1. clean Ru(0001) compared with amorphous SiO2 with an OH density of 4.1 nm⁻², initial uptake of tricarbonyl(trimethylenemethane)ruthenium after the inhibitor 3-hexyne (100 Pa; a layer with a one-molecule gap in each cell wherever it stays), 10 Pa precursor partial pressure: transition-state theory on rev-vdW-DF2//r²SCAN+rVV10 (no better than guessing on published processes) (remark: this method missed its lab check on sticking probabilities; first steps on ideal surfaces, not a film's selectivity; one patch of a glass that a learned potential made; the limits are for a further step that takes 1 s or no time; the reference surface relaxed to a lower form; the slab has a lower form; this approach missed its lab check on selectivity; uptake on Ru(0001) is rough) lower limit of log10 of the uptake rate on Ru(0001) over that on SiO2 (250 °C) -5.7, lower limit of log10 of the uptake rate on Ru(0001) over that on SiO2 (350 °C) -4.7, upper limit of log10 of the uptake rate on Ru(0001) over that on SiO2 (250 °C) -3.4, upper limit of log10 of the uptake rate on Ru(0001) over that on SiO2 (350 °C) -0.7